DFT results

crystal, space group, case, method, result
MgPt2Si2, C2/m, "(010) surface, 10.3 Å film", DFT (PBEsol), average DOS within approximately ±0.2 eV of the Fermi level 0.375 states/eV per atom
In₂Ni (010), #70, 7.0 Å film, r2SCAN+rVV10, average DOS within approximately ±0.2 eV of the Fermi level 0.533 states/eV per atom
Cu₇Ag₂ (110), #71, 8.4 Å film, r2SCAN+SOC, average DOS within approximately ±0.2 eV of the Fermi level 0.282 states/eV per atom
Cu2SbTe3, Cc, "(010) surface, 14.7 Å film", DFT (PBEsol), average DOS within approximately ±0.2 eV of the Fermi level 0.486 states/eV per atom
ZnRh₂B (110), #63, 8.4 Å film, HSE06 hybrid DFT, average DOS within approximately ±0.2 eV of the Fermi level 0.266 states/eV per atom
FeTa₅ (101), #123, 12.1 Å film, AM05, average DOS within approximately ±0.2 eV of the Fermi level 0.968 states/eV per atom; spin polarisation near the Fermi level 1.07 %; highest spin magnetic moment among all atomic sites 0.572 μ_B
SnNi₂Ti₂ (100), #136, 6.7 Å film, HSE06 hybrid DFT, average DOS within approximately ±0.2 eV of the Fermi level 0.519 states/eV per atom
La3AgAl3Ge2, P-62m, "(10-10) surface, 6.3 Å film", HSE06 hybrid DFT, average DOS within approximately ±0.2 eV of the Fermi level 0.259 states/eV per atom